Simulation summary

crystal; symmetry; case; functional; remark; result
Sc2ZrMoO8; Cmmm; (100) surface, ending in O over O; DFT (r2SCAN); -; "filled surface states above valence top 0.18 eV; tensile surface stress averaged over directions 0.5 N/m"
AgMgF3; R-3c; (11-20) surface, ending in 2 F over F; DFT (r2SCAN); -; "filled surface states above valence top 0.30 eV; tensile surface stress averaged over directions 1.0 N/m"
melilite-type ZnSr2Ge2OS6; -; (110) surface plane, top layer half a layer of Zn, then 2 S; DFT (r2SCAN); -; "filled surface states above valence top 0.83 eV; tensile surface stress averaged over directions -0.1 N/m"
SrAs2O6; P63/mcm; (10-10) surface, ending in half a plane of SrO2 over As; DFT (r2SCAN); -; "filled surface states above valence top 0.69 eV; tensile surface stress averaged over directions -0.4 N/m"
alpha-PbO2-type magnesium fluoride; -; (110) surface plane, top layer F, then Mg; DFT (r2SCAN); -; "filled surface states above valence top 0.49 eV; empty surface states below conduction bottom 0.38 eV; tensile surface stress averaged over directions 0.9 N/m"
tin(IV) fluoride (SnF4); I4_1/amd; (101) surface plane, top layer F, then F and 2 F; DFT (r2SCAN); -; "filled surface states above valence top 0.22 eV; tensile surface stress averaged over directions 0.2 N/m"
potassium tetrafluoroberyllate (K2BeF4); Pnma; (010) surface plane, top layer F, then K2BeF2; DFT (r2SCAN); -; "filled surface states above valence top 0.47 eV; empty surface states below conduction bottom 0.61 eV; tensile surface stress averaged over directions -0.1 N/m"
tavorite vanadium fluorophosphate; -; (11-1) surface plane, top layer half a layer of O, then P, half a layer of O and 2 O; r2SCAN+U; -; "filled surface states above valence top 0.34 eV; tensile surface stress averaged over directions 0.6 N/m"
alpha-Zr2O(PO4)2; C2/m; (20-1) surface, ending in O over O and P; DFT (r2SCAN); -; "filled surface states above valence top 0.54 eV; tensile surface stress averaged over directions 1.5 N/m"
RhAg2F5; Cmcm; (010) surface plane, top layer 2 F, then 2 Ag; DFT (r2SCAN); -; "filled surface states above valence top 0.28 eV; tensile surface stress averaged over directions -0.3 N/m"
alpha-cesium chloride; Pm-3m; (110) surface plane, top layer CsCl, then CsCl; r2SCAN+rVV10; -; "filled surface states above valence top 0.35 eV; tensile surface stress averaged over directions 0.3 N/m"
K4P2S6·4H2O; P2_1/c; (001) surface plane, top layer O (out of SO), then S (out of SO) and 2 H; DFT (r2SCAN); -; "filled surface states above valence top 0.16 eV; tensile surface stress averaged over directions 0.3 N/m"
MgGa2O4; P4122; (100) surface, ending in half a plane of Ga2O4 over MgGa3O4; DFT (r2SCAN); -; "filled surface states above valence top 1.19 eV; tensile surface stress averaged over directions -1.0 N/m"
cubic dysprosium oxide; -; (201) surface plane, top layer O, then Dy, DyO2, 2 O and O; DFT (r2SCAN); 4f levels left out; "filled surface states above valence top 1.08 eV; empty surface states below conduction bottom 0.68 eV; tensile surface stress averaged over directions -0.6 N/m"
Al5O9B; Cmc2_1; (110) surface plane, top layer O (out of AlO2), then AlO (out of AlO2) and Al; DFT (r2SCAN); -; "filled surface states above valence top 1.74 eV; empty surface states below conduction bottom 0.59 eV; tensile surface stress averaged over directions 0.2 N/m"
FeCuY2O6; P2_1/c; (11-3) surface plane, top layer O, then 3 O; r2SCAN+U; -; "filled surface states above valence top 0.32 eV; empty surface states below conduction bottom 0.23 eV; tensile surface stress averaged over directions 1.5 N/m"
TiCa2O4; Fddd; (010) surface plane, top layer 2 O, then Ca; DFT (r2SCAN); -; "filled surface states above valence top 0.63 eV; tensile surface stress averaged over directions -0.3 N/m"
double perovskite barium dysprosium niobate; -; (110) surface plane, top layer 2 O, then Ba2DyNbO2; DFT (r2SCAN); 4f levels left out; "filled surface states above valence top 0.41 eV; empty surface states below conduction bottom 0.17 eV; tensile surface stress averaged over directions -0.1 N/m"
Zn3Ba2As2O2; I4/mmm; (103) surface plane, top layer half a layer of ZnO, then BaZn; DFT (r2SCAN); -; "filled surface states above valence top 0.16 eV; tensile surface stress averaged over directions 1.1 N/m"
ordered Sb2Se1.5S1.5; P2_1/m; (10-1) surface plane, top layer Se, then Se; r2SCAN+rVV10; -; "filled surface states above valence top 0.12 eV; tensile surface stress averaged over directions 0.2 N/m"
lithium nitrate (LiNO3); R-3c; (10-11) surface plane, top layer half a layer of LiO2, then NO; DFT (r2SCAN); -; "filled surface states above valence top 0.26 eV; tensile surface stress averaged over directions 0.0 N/m"
BaB12H12; P31c; (10-10) surface, ending in H (out of BH2) over half a plane of H, BH (out of BH2) and BH; DFT (r2SCAN); -; "filled surface states above valence top 0.49 eV; empty surface states below conduction bottom 0.40 eV; tensile surface stress averaged over directions 0.1 N/m"
yavapaiite-type BaGeP2O8; -; (11-2) surface plane, top layer O, then O and 2 O; DFT (r2SCAN); -; "filled surface states above valence top 0.54 eV; empty surface states below conduction bottom 0.32 eV; tensile surface stress averaged over directions 1.4 N/m"
Ca6Se5S; C2/m; (010) surface, ending in Ca2Se2 over Ca2SeS; r2SCAN+rVV10; -; "filled surface states above valence top 0.57 eV; tensile surface stress averaged over directions 0.7 N/m"
GeF3; Fm-3m; (100) surface plane, top layer F, then Ge2F4; DFT (r2SCAN); -; "filled surface states above valence top 0.14 eV; empty surface states below conduction bottom 0.18 eV; tensile surface stress averaged over directions 0.4 N/m"
BaPdF4; I4/mcm; (112) surface, ending in F over 2 F; DFT (r2SCAN); -; "filled surface states above valence top 0.32 eV; empty surface states below conduction bottom 1.37 eV; tensile surface stress averaged over directions 0.6 N/m"
Ruddlesden–Popper In2La2BaO7; -; (101) surface plane, top layer LaO2, then InO; DFT (r2SCAN); -; "filled surface states above valence top 0.27 eV; empty surface states below conduction bottom 0.91 eV; tensile surface stress averaged over directions 0.2 N/m"
Ba3CoC3N3; P6_3/m; (0001) surface plane, top layer Ba3CoC3N3, then Ba3CoC3N3; DFT (r2SCAN); -; "filled surface states above valence top 0.39 eV; empty surface states below conduction bottom 0.14 eV; tensile surface stress averaged over directions 0.7 N/m"
lecontite (NH4NaSO4·2H2O); -; (101) surface plane, top layer H (out of H5NaO2), then H (out of HO), N, H, H2O, O (out of HO), H4NaO2 (out of H5NaO2) and O; r2SCAN+rVV10; -; "filled surface states above valence top 0.21 eV; empty surface states below conduction bottom 0.13 eV; tensile surface stress averaged over directions 0.2 N/m"
SnGa4Ba4Se12; P-42_1c; (110) surface plane, top layer Se, then Ga, Se and Se; r2SCAN+rVV10; -; "filled surface states above valence top 0.19 eV; tensile surface stress averaged over directions 0.3 N/m"
β-Mg2P2O7; C2/m; (010) surface, ending in Mg over 2 O; DFT (r2SCAN); -; "filled surface states above valence top 0.24 eV; empty surface states below conduction bottom 0.65 eV; tensile surface stress averaged over directions 0.6 N/m"
neodymium perchlorate (Nd(ClO4)3); P6_3/m; (11-20) surface plane, top layer O, then 2 O, half a layer of Cl2O2, 2 O, Cl, 2 O and Cl; DFT (r2SCAN); 4f levels left out; "filled surface states above valence top 0.44 eV; empty surface states below conduction bottom 0.26 eV; tensile surface stress averaged over directions 0.6 N/m"